Simulation summary

GAM predicts that Ru₆CuIr₂Co₆ (Cm) (remark: not the ground state; doubtful: it includes the strain energy of another functional's geometry) has an energy of mixing from Ru2IrCo2 and Ru2CuCo2 in the R3m structure of 19.24 meV/atom.
GAM gives Ru₆Cu₂IrCo₆ (Cm) (remark: not the ground state; doubtful: it includes the strain energy of another functional's geometry) an energy of mixing from Ru2IrCo2 and Ru2CuCo2 in the R3m structure of 27.60 meV/atom.